DFT results

sulvanite NbCu₃Te₄ [P4̄3m, cubic]
functional: r2SCAN+rVV10
formation energy: -0.33 eV per atom